First-principles data

orthorhombic Na2LiAuO2 (space group Ibam, no. 72) by HSE06+D3 → calculated Eg^dir 2.11 eV, crystallographic density Dx 6.24 g/cm3, E_hull (compound itself excluded from the hull) 106 meV atom⁻¹
BaHfS3 (space group Pnma) by r2SCAN+rVV10 → average volume per atom 24.4 Å^3/atom
rhombohedral Li3Cr3S4I4 (space group R3m, no. 160) by DFT-r2SCAN (remark: the magnetic order is undecided) → magnetic moment per atom 0.64 μB per atom
monoclinic Sm(OH)S·H2O (space group Pm, no. 6) by vdW-DF-cx → E_hull (compound itself excluded from the hull) 56 meV atom⁻¹